Calculated properties

We ran r²SCAN on Sc<sub>4</sub>Se<sub>3</sub>S<sub>2</sub> (space group C2/m, no. 12) and found that its electron phonon coupling lambda is 0.39, its three lowest branches share of lambda is 13 %, its superconducting temperature is 0.27 K, its superconducting temperature anisotropic is 0.38 K, its superconducting temperature by McMillan's formula is 0.31 K and its superconducting temperature by Allen and Dynes formula is 0.31 K.
When SrTm<sub>2</sub>O<sub>4</sub> (space group Pnma, no. 62) (temp. 300 K) is calculated with r²SCAN, the cubic forces at classical thermal displacements percent of harmonic is 15, the four phonon percent of heat carrying phonons scattering is 6 and the tunnelling percent of conductivity is 7.